O vacancy–SH complex near the amorphous SiO2/amorphous InGaZnO4 interface (model 2), 0.5 Å into the amorphous InGaZnO4 from interface 1 by HSE06 (remark: one site in one model; shallow levels aren't counted; the passivant doesn't stay bonded at the defect) -> Fermi-level-independent charge state in the band gap of amorphous InGaZnO4 1 e